First-principles data

| crystal | symmetry | functional | result |
|---|---|---|---|
| monoclinic MgN2Sr2 | P2_1/m, No. 11 | r2SCAN+rVV10, for its lowest face | specific surface energy 0.66 J/m²; ionisation potential (IP) of the facet 2.12 eV |
| SnB3O6 | Pa-3 | r2SCAN, for its lowest face | specific surface energy 0.30 J/m²; ionisation potential (IP) of the facet 8.08 eV |
| trigonal C15LiNb10S6Ta6Ti2 | P-31m, No. 162 | r2SCAN, for its lowest face | specific surface energy 0.26 J/m²; electron work function 4.03 eV |
| tetragonal O33Ta28 | P4/mmm, No. 123 | r2SCAN, for its lowest face | specific surface energy 0.26 J/m²; electron work function 3.51 eV |
| Hf5TlB8Bi | P3m1 | PBEsol, for its lowest face | specific surface energy 0.14 J/m²; electron work function 3.98 eV |
| rhombohedral BaNbO7Re | R-3, No. 148 | r2SCAN, for its lowest face | specific surface energy 0.17 J/m²; ionisation potential (IP) of the facet 9.56 eV |
| hexagonal AlB2 | P6/mmm, No. 191 | r2SCAN+rVV10, for its lowest face | specific surface energy 1.29 J/m²; electron work function 4.89 eV |
| Hf3ZrC3N | Pm-3m | r2SCAN, for its lowest face | specific surface energy 1.73 J/m²; electron work function 3.26 eV |
| monoclinic Mg7Nb18O36 | Pm, No. 6 | r2SCAN, for its lowest face | specific surface energy 0.61 J/m²; electron work function 4.81 eV |
| PbGd8O13 | R-3m | r2SCAN, for its lowest face | specific surface energy 0.08 J/m²; ionisation potential (IP) of the facet 5.01 eV |
| trigonal CMgNb2O2 | P-3m1, No. 164 | r2SCAN, for its lowest face | specific surface energy 1.28 J/m²; electron work function 2.69 eV |
| trigonal Co2O6SbTa | P-3, No. 147 | r2SCAN+U+rVV10, for its lowest face | specific surface energy 0.15 J/m²; ionisation potential (IP) of the facet 4.98 eV |